Calculated properties

Calculations on In<sub>2</sub>AlP<sub>3</sub> (No. 44) with PET-OMAD-S (machine-learned potential) yield a volume of 24 Å³/atom.
Calculations on InAlO<sub>3</sub> (No. 160) with PBE yield a shear modulus (Hill average) of 85.75 GPa, a Young's modulus (Hill average) of 222.3 GPa, an elastic constant C11 of 285.2 GPa, an elastic constant C12 of 141.3 GPa, an elastic constant C13 of 120.8 GPa and an elastic constant C33 of 301.4 GPa.
Calculations on MnCoNi<sub>2</sub>B<sub>2</sub> (No. 42) with MACE-MPA-0 (machine-learned potential) yield a volume of 9 Å³/atom.
Calculations on Sn3S2Se4 (Cm) with LDA yield a hole mass (harmonic mean over directions) of 0.563 m_e, a shear modulus (Hill average) of 22.15 GPa, a Young's modulus (Hill average) of 55.79 GPa and a Poisson's ratio (Hill average) of 0.259.